Formula, Space group, System, Functional, Remark, Result
free-standing (112) slab of tetragonal (P42/nmc) ZrO2 with 8 cation layers, -, "indexed on a 3.6 × 3.6 × 5.2 Å cell, with 3 HF taken up on each face per 37 Å² cell", r²SCAN+rVV10, not checked against measurements; it may have no barrier to the lower form; only metastable, average M–OH bond length for surface OH coordinated to 3 cations 2.31 Å; average Bader charge of surface OH bonded to 3 cations -0.68 e; mean cation–H2O bond distance for 1-fold coordinated H2O at the surface 2.28 Å; mean QTAIM charge of surface H2O with 1 nearest-neighbour cation 0.05 e
the gas-phase dissociative electron attachment e⁻ + GeCl3(acac) → GeCl2(acac)⁻ (rearranged) + Cl, -, acac: acetylacetonato, ωB97M-V//ωB97X-D3(BJ), not checked against measurements, thermochemical onset at 0 K 0.07 eV
SnF2Br⁺ + F + 2e⁻ channel in electron ionization of gaseous SnF3Br, -, -, B2GP-PLYP-D3(BJ)//ωB97X-D3(BJ), not checked against measurements, thermochemical onset at 0 K 13.80 eV
a regular Si-Si bond near the interface of SiO2 on Si0.75Ge0.25(001) strained to Si, -, "1.6 Å into the Si0.75Ge0.25 from interface 1, total charge 0, reaction: Si-Si + HCl → Si-Cl + H-Si", HSE06 + transition-state theory with a kT/h prefactor, "one path at one site in one model; more than one step, with one saddle converged; not checked against measurements", "log10 of the forward rate constant (s⁻¹) from the ZPE-corrected barrier at 125 °C -4.8; log10 of the forward rate constant (s⁻¹) from the ZPE-corrected barrier at 400 °C 2.7; log10 of the reverse-reaction rate per second with zero-point vibrational energy correction, 125 °C 1.5; log10 of the reverse-reaction rate per second with zero-point vibrational energy correction, 400 °C 6.4"
clean (110) surface of tungsten, -, "reaction MoOF4 → MoF4* + O*, 1.13 nm² cell", optB88-vdW//r²SCAN+rVV10, not checked against measurements; a structure isn't fully relaxed, "ΔE, separated reactants → adsorbed products -4.43 eV"
monolayer puckered SnSe (free-standing) containing In_Sn, -, -, rev-vdW-DF2, "a lower bound, as the guest's own compounds aren't counted; not checked against measurements", "uncharged-defect formation energy (Sn-rich, μ_In from solid In) 0.39 eV; uncharged-defect formation energy (Se-rich, μ_In from solid In) -0.29 eV"
wurtzite GaN(0001) capacitor with shorted RhAl(110) electrodes, -, "8 cation planes thick, CsCl-type RhAl strained to fit the film, abrupt single-domain model", r²SCAN+rVV10, not checked against measurements; the electrode is strained by up to 7.4%, normalized out-of-plane polarization P/P_bulk in the middle of the film 101 %
gas-phase ion-pair formation e⁻ + SnCl2(OEt) → SnCl2⁻ + OEt⁺ (rearranged) + e⁻, -, -, ωB97M-V//ωB97X-D3(BJ), not checked against measurements, thermochemical onset at 0 K 5.95 eV
"Mo(110), with half a layer of O in threefold hollows (2×1), after adsorbing 10.7 Cl per nm²", -, 1.12 nm² cell, rev-vdW-DF2//r²SCAN+rVV10, "a rebuilt layer, which a real surface needn't reach; r2SCAN+rVV10 missed its lab check on level shifts", electron work function 6.09 eV; Φ(modified) − Φ(unmodified) 0.76 eV
a-SiO2 surface at a coverage of 4.1 OH/nm², -, "band of the rock of CH3 bonded to Si (mixed with the motion of the slab's own bonds; antisymmetric Si-C stretch of CH3 bonded to Si; the 3rd highest in wavenumber of 3 such; one mode per cell) at the reacting site after the step O-H* + O-SiMe2(NMe2)* → (O)2SiMe2* + HNMe2 (earlier: SiMe2(NMe2)2 binds at O-H and loses NMe2 as HNMe2), 1.5 nm² cell", rev-vdW-DF2, "not checked against measurements; one small patch, and a learned potential made the glass; the product may have lower forms; less sure, as it couples to atoms that were held", out-of-plane IR intensity per cell 1.8 km/mol
the reaction AlHF2* → AlHF* + F* on Ir(111), -, -, harmonic transition-state theory on optB88-vdW//rev-vdW-DF2, "the same calculation in rev-vdW-DF2 missed its lab check on barriers; a bond is so stretched that an adsorbate may be little more than its pieces; the barrier may be too low, as DFT didn't follow the whole path; the barrier may be far too high, as the path may not begin at the reactant's lowest pose", "log10 of the forward rate constant in s⁻¹ at 200 °C -13.7; log10 of the forward rate constant in s⁻¹ at 300 °C -9.1; log10 of the forward rate constant in s⁻¹ at 400 °C -5.9; log10 of the site-normalized backward rate constant in s⁻¹ at unit coverages, 300 °C 1.1"
"TiN(111) covered by 2/3 ML O + 1/3 ML OH, both on the N sites that continue the bulk lattice", -, "Ga atom (bonded to 3 C, and to O of the surface) of intact adsorbed GaEt3, coverage 1.08 per nm²", RPBE ΔSCF on r²SCAN+rVV10 geometries, "its lab check passed, but had no case like this; an idealized termination; its calibration, in a metal, may not carry over; the hole is probably overscreened in this small cell", Ga 2p3/2 core-level binding energy relative to EF (calibrated against one experimental peak) 1116.55 eV
cubic Y2O3, Ia-3, "vacancy of O next to a vacancy of O, charge +1, spin 1/2, about C2 symmetry, nucleus: O with 4 Y at 2.24 to 2.32 Å, 4.5 Å from the atom with the most spin, mean of 2 alike", hybrid DFT (HSE06), -, ¹⁷O principal hyperfine coupling constant (smallest in magnitude) -4.92 MHz; ¹⁷O A-tensor eigenvalue of intermediate magnitude -5.13 MHz; oxygen-17 hyperfine interaction tensor eigenvalue farthest from zero -9.98 MHz; A_iso^core(¹⁷O) 0.99 MHz
diamond cubic Si, Fd-3m, "B on Si's site next to Ge on Si's site, charge -1, atom: Si with 1 B at 2.07 Å and 3 Si at 2.38 to 2.39 Å, 2.1 Å from the defect", PBEsol ΔSCF on r²SCAN geometries, such values missed their lab check; one k-point can split like atoms by about 0.3 eV; the frozen core may make Si's shifts 10 to 20% too large, Si 2p XPS chemical shift relative to the defect-free host -0.30 eV
O3 adsorbed on the clean Cu2O(111) surface, -, "coverage 0.81 per nm², intact", r²SCAN+rVV10, "the gap nearly closes, so it's sensitive to the cell and method; distant slab atoms move, so it may depend on the cell's size; the surface is metastable, as it has a lower form", deformation energy of the surface 0.48 eV; molecular deformation energy on adsorption 0.78 eV; interaction energy of the strained adsorbate and surface in the distortion/interaction analysis -3.94 eV; nonlocal dispersion contribution to the adsorption energy -0.22 eV; ΔE_ZPE on adsorption 0.04 eV; highest-frequency harmonic mode of the adsorbate 939 cm-1
gas-phase dissociative ionization e⁻ + Ge(O)Me → GeO⁺ + CH3 + 2 e⁻, -, -, r²SCAN-D4//ωB97X-D3(BJ), not checked against measurements, thermochemical onset at 0 K 11.50 eV
Ru2Si, Pnma, 0.2 at.% excess Ru, r²SCAN + transition-state theory with r²SCAN vibrations, this method missed its lab check on diffusion in compounds; a lower path may exist, "Ea of the formula-unit net-transport diffusivity (not tracer) at 300 °C, ∥ b 3.58 eV; base-10 logarithm of the formula-unit diffusion coefficient for net, non-tracer transport along [010], in cm²/s, at 100 °C -49.4; base-10 logarithm of the formula-unit diffusion coefficient for net, non-tracer transport along [010], in cm²/s, at 300 °C -32.6; base-10 logarithm of the formula-unit diffusion coefficient for net, non-tracer transport along [010], in cm²/s, at 400 °C -27.9; pre-exponential factor of the net-transport (non-tracer) diffusion coefficient of whole formula units along the b axis 0.09 cm²/s; diffusional activation volume, net transport of stoichiometric formula units rather than tracer, b direction 0.57 atomic volumes"
Zn2SnO4, P4122, "Bi on Zn's site, on the 4c site with 4 O neighbours at a mean 1.99 Å", G₀W₀@r²SCAN + r²SCAN relaxation energies, "spin-orbit coupling matters here, and is left out; the host's gap may be too narrow; not converged with the cell's size; not checked against measurements", (1+/2+) CTL above the VBM 0.71 eV
tungsten silicide, "I4/mmm, #139", "C11b structure, in biaxial tension in (110), equal strains in the plane, free along its normal", DFT (r2SCAN), past the first instability in r2SCAN, out-of-plane strain at 10% biaxial strain -3.0 %; out-of-plane strain at 12% biaxial strain -3.6 %; out-of-plane strain at 14% biaxial strain -4.3 %; out-of-plane strain at 16% biaxial strain -5.0 %; out-of-plane strain at 18% biaxial strain -5.9 %
AlClI2* → AlI2* + Cl* on Al/Co-terminated CoAl(110), -, -, harmonic transition-state theory on RPBE//rev-vdW-DF2, an adsorbate has partly split, log10 of the forward rate constant in s⁻¹ at 200 °C 1.3; log10 of the forward rate constant in s⁻¹ at 300 °C 3.3; log10 of the forward rate constant in s⁻¹ at 400 °C 4.8
monoclinic hafnium dioxide, "P21/c, #14", "V_O-Ti_Hf complex, charge 0, spin 1, on the O site with 3 Hf at a mean 2.08 Å, about C1 symmetry, nucleus: Hf with 7 O at 2.06 to 2.26 Å, 3.33 Å from the atom with the most spin", hybrid DFT (HSE06), hardly checked against measurements for such a metal; the isotropic part lacks core polarization, ¹⁷⁷Hf A-tensor eigenvalue of smallest magnitude 6.80 MHz; hafnium-177 hyperfine interaction tensor eigenvalue with the middle absolute value 7.20 MHz; ¹⁷⁷Hf principal hyperfine coupling constant (largest in magnitude) 7.58 MHz
F-terminated Si0.5Ge0.5(100)-(2×1) surface with one F per dimer atom, -, "etch step F2(g) → F (on a further Si and a further Ge) + F (on its neighbour Ge), with the surface's Si-Ge parted (the first reaction of F2 near the Ge-Ge back bond of (*Ge)2(*SiF)GeF), 1.22 nm² cell", rev-vdW-DF2//r²SCAN+rVV10, not checked against measurements; one random arrangement of the alloy, E_ads of the reactant prior to reaction (more negative = stronger binding) -0.19 eV; ΔE_rxn (separated reactants → product) -4.86 eV
fully strained (unrelaxed in-plane) epitaxial Pt layer on Hf(0001), -, -, rev-vdW-DF2, the same calculation in r2SCAN+rVV10 missed its lab check on wetting; the program warned about an electronic state, "adsorption energy per atom of the first monolayer, free-atom reference (positive = exothermic) 7.19 eV"
conversion of the ring species cyclo[C(O)CCHCHCHCHCHCH]* to cyclo[C(O)CCCHCHCHCHCH]* with release of H* onto Cu(111), -, -, harmonic transition-state theory on rev-vdW-DF2, this method missed its lab check on barriers, "log10 of the forward rate constant in s⁻¹ at 200 °C 0.9; log10 of the forward rate constant in s⁻¹ at 300 °C 3.2; log10 of the forward rate constant in s⁻¹ at 400 °C 4.9; log10 of the site-normalized backward rate constant in s⁻¹ at unit coverages, 300 °C 7.1"
gas-phase reaction Pt(vtms)(CO)3 → Pt(vtms)(CO)2 + CO, -, vtms: vinyltrimethylsilane, ωB97M-V//PBE0-D3(BJ), not checked against measurements, "reaction enthalpy for bond cleavage at 298 K 5.3 kJ/mol; reaction Gibbs energy, ΔrG, at T = 298 K and p = 1 bar -37 kJ/mol; reaction Gibbs energy, ΔrG, at T = 500 K and p = 1 bar -68 kJ/mol; reaction Gibbs energy, ΔrG, at T = 700 K and p = 1 bar -97 kJ/mol"
hafnon (hafnium orthosilicate), -, "H_i-V_O complex, charge 0, spin 1/2, about Cs symmetry, nucleus: Hf with 7 O at 2.12 to 2.25 Å, with the most spin", PBEsol on HSE06 geometries, "hardly checked against measurements for such a metal; this charge is never the stable one; the orbital term is left out, and may be large; the isotropic part lacks core polarization", ¹⁷⁷Hf isotropic hyperfine parameter a_iso 72.4 MHz; axial part (A∥ − A_iso)/2 of the ¹⁷⁷Hf hyperfine tensor 10.4 MHz
gas-phase reaction Ni(CO)3(PMe3) → Ni(CO)3 + PMe3, -, -, ωB97M(2)//PBE0-D3(BJ), this method missed its lab check, reaction enthalpy for bond cleavage at 298 K 183.7 kJ/mol
substitutional O on the N site (O_N) in freestanding monolayer h-BN, -, -, dielectric-dependent range-separated hybrid r²SCAN, the electrons may not be bound; the conduction band edge is a weakly bound state; such values missed their lab check, (1-/0) CTL below the CBM -0.45 eV
amorphous In2O3, -, "O atom (bonded to 4 In; 1.93 Å from the defect) at interstitial H (charge +1; as a hydroxyl; nearest metals In at 2.5 Å, In at 2.5 Å, In at 2.6 Å, In at 2.7 Å and In at 2.8 Å)", LAK on r²SCAN geometries, such values missed their lab check; a learned potential made the glass, electric quadrupole coupling constant C_Q of the O-17 nucleus 1.57 MHz
zinc blende AlN with In on 8.33% of the cation sites, -, "stress-free, one quasi-random Al44In4N48 cell", DFT (LDA), not checked against measurements, E − Ewz 36.2 meV per formula unit
a-InGaZnO4 at a low density of 5.24 g/cm³, -, "O atom (bonded to 3 In and 1 Ga at 1.85 to 2.64 Å), defect-free, quenched sample 4", r²SCAN with semicore states, "such values missed their lab check; a learned potential made the glass; the sign means little, as η is near 1", electric quadrupole coupling constant C_Q of the O-17 nucleus 2.96 MHz
heavily phosphorus-doped 4H-SiC (P6_3mc) with 0.781% silicon-site substitution (3.8×10²⁰ cm⁻³), -, "periodic array of neutral dopants, site beside 4 C (quasi-cubic), at the undoped r2SCAN lattice, a competing form, moved to the site beside 4 C (hexagonal), site symmetry 3m", DFT (r2SCAN), not checked against measurements, energy with respect to the energetically favoured geometry of site symmetry 3m 0.04 eV; mean NN distance dNN of P 1.827 Å; smallest interatomic separation between P and its nearest neighbors (NN) 1.824 Å; largest distance from P to a nearest neighbor 1.835 Å; magnitude of the P off-centring from the lattice site 0.00 Å